DFT results

Crystal	Symmetry	Theory	Remark	Result
ScGe3O6H3	R3m	r²SCAN	doubtful	orientationally averaged effective hole mass (harmonic average) 4.142 m_0
BaSrCa4P2Bi2	I4mm	WC	doubtful	orientationally averaged effective hole mass (harmonic average) 0.426 m_0
Zn3Se2Te	I-4m2	PBEsol	-	orientationally averaged effective hole mass (harmonic average) 0.198 m_0; G_Hill 26.48 GPa; E_VRH 69.17 GPa; C11 102.6 GPa; C12 28.57 GPa
ZnPbHg6S8	Pm	PBEsol	doubtful: the gap is so narrow that the bands may be inverted	orientationally averaged effective hole mass (harmonic average) 1.897 m_0